First-principles data

Task: estimate the DFT (r2SCAN) result for Ag3TlGa2Se6 [I-4, #82].
Answer: ΔH_f -0.44 eV per atom

Q: What does hybrid DFT (HSE06) give for Hf4Si2CO [P-3m1, #164]?
A: The ΔH_f is -1.06 eV per atom.

Q: What does hybrid DFT (HSE06) give for AuIn2BiSe2 [I-4m2]?
A: The ΔH_f is -0.23 eV per atom.

Task: estimate the DFT (LDA) result for ordered In0.5Ga0.5As [Fd-3m, #227] (remark: doubtful: it includes the strain energy of another functional's geometry).
Answer: ΔH_f -0.06 eV per atom

Q: What does PBEsol+D3(BJ) give for Li2ZnSiS2Te2 [C2] (remark: doubtful: it includes the strain energy of another functional's geometry)?
A: The ΔH_f is -0.72 eV per atom.

Task: estimate the DFT (LDA) result for HfPtO4 [Cmmm, #65] (Cmmm symmetry prior to relaxation) (remark: doubtful: it includes the strain energy of another functional's geometry).
Answer: ΔH_f -2.32 eV per atom

Task: estimate the MACE-MPA-0 (machine-learned potential) result for MoCrIr6 [P4/mmm, #123].
Answer: ΔH_f -0.26 eV per atom

Q: What does DFT (LDA) give for Hf3SnSe7Te [P3m1, #156] (remark: doubtful: it includes the strain energy of another functional's geometry)?
A: The ΔH_f is -1.02 eV per atom.